DFT results

## short-circuited WSi$_2$/o-HfO$_2$/WSi$_2$ heterostructure (polar Pca2_1 phase, Si-terminated electrodes, all layers (001)-oriented), 8 cation planes thick, tetragonal WSi2 strained to fit the film, abrupt single-domain model, polarization counted from cubic fluorite
PBEsol with a finer k-mesh on r2SCAN+rVV10 geometries results
remark: the same calculation in HSE06 missed its lab check
p-type Schottky barrier with polarisation pointing towards the interface: 2.00 eV

## gaseous MoO2Cl2(thf)⁺, doublet, in loosely held pieces, cation of: dichlorodioxo(tetrahydrofuran)molybdenum
ωB97X-D3(BJ) results
shortest Mo–O interatomic distance: 1.671 Å
shortest Mo–Cl interatomic distance: 2.213 Å

## zircon-type ZrSiO$_4$, $\mathrm{N_{O}}$–$\mathrm{N_{O}}$ pair, charge +1, spin 1/2, about C1 symmetry, nucleus: Si with 3 O at 1.62 Å and 1 N at 1.77 Å, 2.57 Å from the atom with the most spin
r2SCAN on HSE06 geometries results
remark: a lower, rearranged state exists; the isotropic part lacks core polarization
²⁹Si isotropic hyperfine coupling constant: -67.3 MHz
²⁹Si anisotropic hyperfine parameter b (with A∥ = a + 2b): -6.76 MHz

## Cu$_3$Sn (Pmmn), (001) cleavage, β-Cu3Ti-type (D0a, oP8), b shortest and a longest, cut between layers 1.51 Å apart, Sn on top of both surfaces
PBEsol on rescaled r2SCAN geometries results
remark: not checked against measurements
ideal work of separation to form two surfaces relaxed with (1×1) periodicity: 1.934 J/m^2
rigid decohesion energy (sum over both surfaces, no relaxation): 2.01 J/m^2
σ$_{max}$ of the rigid traction–separation curve (estimated at the r²SCAN peak position): 13.2 GPa